{"formula": "Ti-Mo-Ir compound Ti4MoIr5", "sg": "P4/mmm", "xc": "GGA-PBEsol", "remark": "without LO-TO splitting", "highest-frequency Γ mode without LO–TO splitting [cm⁻¹]": 307}
{"formula": "RbScGeCl6", "sg": "P312", "xc": "GGA-PBEsol", "remark": "without LO-TO splitting", "highest-frequency Γ mode without LO–TO splitting [cm⁻¹]": 309}
{"formula": "Hf2ZrSnS8 (hafnium zirconium tin sulfide)", "sg": "C2/m", "xc": "PET-MAD-S 1.6+D3(BJ) (machine-learned potential)", "remark": "without LO-TO splitting", "highest-frequency Γ mode without LO–TO splitting [cm⁻¹]": 343}
{"formula": "Co-Pt-Ni compound CoPt4Ni", "sg": "P4/mmm", "xc": "PET-OMat-S (machine-learned potential)", "remark": "without LO-TO splitting", "highest-frequency Γ mode without LO–TO splitting [cm⁻¹]": 240}
{"formula": "Zr-Ag-Al compound Zr2AgAl2", "sg": "P4/mbm", "xc": "SevenNet-l3i5 (machine-learned potential)", "remark": "doubtful: it relaxed to a cell whose proportions differ from the given one's by over 8%; without LO-TO splitting", "highest-frequency Γ mode without LO–TO splitting [cm⁻¹]": 372}
{"formula": "Pt-Pd-In compound Pt2Pd4In", "sg": "C2/m", "xc": "GGA-PBEsol", "remark": "without LO-TO splitting", "highest-frequency Γ mode without LO–TO splitting [cm⁻¹]": 205}
{"formula": "MgTiNi", "sg": "P4/nmm", "xc": "GGA-PBEsol", "remark": "without LO-TO splitting", "highest-frequency Γ mode without LO–TO splitting [cm⁻¹]": 300}
{"formula": "Co3AlSi5 (cobalt aluminum silicide)", "sg": "C2/c", "xc": "PET-OMat-S (machine-learned potential)", "remark": "without LO-TO splitting", "highest-frequency Γ mode without LO–TO splitting [cm⁻¹]": 377}
{"formula": "Ca2TeCl2", "sg": "P-3m1", "xc": "vdW-DF3-opt2", "remark": "without LO-TO splitting", "highest-frequency Γ mode without LO–TO splitting [cm⁻¹]": 227}
{"formula": "HfPdAgAl", "sg": "F-43m", "xc": "GGA-PBEsol", "remark": "without LO-TO splitting", "highest-frequency Γ mode without LO–TO splitting [cm⁻¹]": 227}
{"formula": "Pt-Au-Cu compound PtAu4Cu5", "sg": "P4/mmm", "xc": "EAM (force field)", "remark": "without LO-TO splitting", "highest-frequency Γ mode without LO–TO splitting [cm⁻¹]": 211}
{"formula": "HgGeSe", "sg": "Pmn21", "xc": "r²SCAN", "remark": "doubtful: it relaxed to a cell whose proportions differ from the given one's by over 8%; without LO-TO splitting", "highest-frequency Γ mode without LO–TO splitting [cm⁻¹]": 227}
{"formula": "Sr-Pd-Ni-Zn compound SrPdNiZn", "sg": "R3m", "xc": "GGA-PBEsol", "remark": "without LO-TO splitting", "highest-frequency Γ mode without LO–TO splitting [cm⁻¹]": 240}
{"formula": "SrCu2Sn", "sg": "P63/mmc", "xc": "PET-OMAD-S (machine-learned potential)", "remark": "without LO-TO splitting", "highest-frequency Γ mode without LO–TO splitting [cm⁻¹]": 210}
{"formula": "TaWGe2Si2", "sg": "P4/mmm", "xc": "GGA-PBEsol", "remark": "without LO-TO splitting", "highest-frequency Γ mode without LO–TO splitting [cm⁻¹]": 405}
{"formula": "Ni-Cu-Al compound NiCu3Al6", "sg": "P3m1", "xc": "EAM (force field)", "remark": "without LO-TO splitting", "highest-frequency Γ mode without LO–TO splitting [cm⁻¹]": 308}
{"formula": "ZrCrGe (zirconium chromium germanide)", "sg": "P-62m", "xc": "GGA-PBEsol", "remark": "without LO-TO splitting", "highest-frequency Γ mode without LO–TO splitting [cm⁻¹]": 303}
{"formula": "Pt-Ni-Cu-Al compound PtNiCu2Al6", "sg": "Cm", "xc": "PET-OMat-S (machine-learned potential)", "remark": "without LO-TO splitting", "highest-frequency Γ mode without LO–TO splitting [cm⁻¹]": 388}
{"formula": "Co2PtNi4", "sg": "Imm2", "xc": "r²SCAN", "remark": "without LO-TO splitting", "highest-frequency Γ mode without LO–TO splitting [cm⁻¹]": 263}
{"formula": "Cu2MnSiS4", "sg": "I-42m", "xc": "PET-OMat-S (machine-learned potential)", "remark": "without LO-TO splitting", "highest-frequency Γ mode without LO–TO splitting [cm⁻¹]": 476}
{"formula": "V2MoSi (vanadium molybdenum silicide)", "sg": "Ama2", "xc": "GGA-PBEsol", "remark": "without LO-TO splitting", "highest-frequency Γ mode without LO–TO splitting [cm⁻¹]": 366}
{"formula": "HgTlCl (mercury thallium chloride)", "sg": "P4/nmm", "xc": "GGA-PBEsol", "remark": "without LO-TO splitting", "highest-frequency Γ mode without LO–TO splitting [cm⁻¹]": 111}
{"formula": "Sc6MoAs2 (scandium molybdenum arsenide)", "sg": "P-62m", "xc": "GGA-PBEsol", "remark": "without LO-TO splitting", "highest-frequency Γ mode without LO–TO splitting [cm⁻¹]": 291}
{"formula": "HfZrCuSi4 (hafnium zirconium copper silicide)", "sg": "Cmcm", "xc": "GGA-PBEsol", "remark": "without LO-TO splitting", "highest-frequency Γ mode without LO–TO splitting [cm⁻¹]": 432}
{"formula": "Li2HOCl", "sg": "P4mm", "xc": "LDA", "remark": "without LO-TO splitting", "highest-frequency Γ mode without LO–TO splitting [cm⁻¹]": 3619}
{"formula": "La-Ag-In compound La2AgIn3", "sg": "P3m1", "xc": "PET-OMAD-S (machine-learned potential)", "remark": "without LO-TO splitting", "highest-frequency Γ mode without LO–TO splitting [cm⁻¹]": 153}
{"formula": "NaCaP (sodium calcium phosphide)", "sg": "F-43m", "xc": "GGA-PBEsol", "remark": "without LO-TO splitting", "highest-frequency Γ mode without LO–TO splitting [cm⁻¹]": 233}
{"formula": "Pt4Cu5Al", "sg": "P-1", "xc": "MACE-MPA-0 (machine-learned potential)", "remark": "without LO-TO splitting", "highest-frequency Γ mode without LO–TO splitting [cm⁻¹]": 290}
{"formula": "Y-Co-Sn compound Y3Co2Sn3", "sg": "C2/m", "xc": "GGA-PBEsol", "remark": "without LO-TO splitting", "highest-frequency Γ mode without LO–TO splitting [cm⁻¹]": 263}
{"formula": "Mn-Fe-Co compound Mn2Fe5Co", "sg": "P3m1", "xc": "MEAM (force field)", "remark": "without LO-TO splitting", "highest-frequency Γ mode without LO–TO splitting [cm⁻¹]": 274}
{"formula": "Ta-W-Au compound TaWAu", "sg": "P4/nmm", "xc": "GGA-PBEsol", "remark": "without LO-TO splitting", "highest-frequency Γ mode without LO–TO splitting [cm⁻¹]": 187}
{"formula": "Cd4HgTe5", "sg": "I-4m2", "xc": "GGA-PBEsol", "remark": "without LO-TO splitting", "highest-frequency Γ mode without LO–TO splitting [cm⁻¹]": 157}